reconstructed fluorinated monoclinic HfO2(-111) surface bearing F, after replacement of 3.1 O atoms per nm² with 2 F each, in-plane supercell area: 1.31 nm2 by RPBE//r2SCAN+rVV10 (remark: a rebuilt layer, which a real surface needn't reach) => change in vacuum level on surface modification, aligned to the potential in the slab interior -0.16 eV